r²SCAN run on tetragonal AgGe₂LaMg [I4̄m2] finished: bulk modulus = 74 GPa
r²SCAN run on rhombohedral LaO₆RhSr₃ [R3̄c] finished: bulk modulus = 111 GPa
r²SCAN run on monoclinic Cu₂La₂Mg₃ [C2/m] finished: bulk modulus = 49 GPa
r²SCAN run on monoclinic BiLaO₃ [C2/c] finished: bulk modulus = 50 GPa
r²SCAN run on hexagonal Cr₃GeTa₂ [P6₃/mmc] finished: bulk modulus = 246 GPa
r²SCAN run on BaMgF4 [Cmc21] finished: bulk modulus = 61 GPa [experimental value: bulk modulus 60.65 GPa (orthorhombic, 293 K, adiabatic, Hill average of measured single-crystal constants, ultrasonic pulse)]
r²SCAN+rVV10 run on monoclinic Cs₄GeS₆Sn [Cm] finished: bulk modulus = 18 GPa
r²SCAN run on rhombohedral AlGa₂RhSc₄ [R3̄m] finished: bulk modulus = 96 GPa
r²SCAN+rVV10 run on rhombohedral Ga₂La₂Se [R3̄m] finished: bulk modulus = 71 GPa
r²SCAN+rVV10 run on triclinic C₂₂H₂₆Cd₂N₈O₁₈ [P1̄] finished: bulk modulus = 23 GPa
r²SCAN run on tetragonal Al₃Mn₄W [P4/mmm] finished: bulk modulus = 146 GPa
r²SCAN run on La4Zn2InAl [R-3m] finished: bulk modulus = 48 GPa
r²SCAN run on tetragonal Ba₆Cu₃N₅ [P4₂mc] finished: bulk modulus = 55 GPa
r²SCAN run on tetragonal BGa₂Ru₂Sr [P4/mmm] finished: bulk modulus = 118 GPa
r²SCAN run on monoclinic Cl₂O₇Sm₂Ta₂ [C2/m] finished: bulk modulus = 143 GPa
r²SCAN+rVV10 run on orthorhombic AuScTe₂ [Amm2] finished: bulk modulus = 68 GPa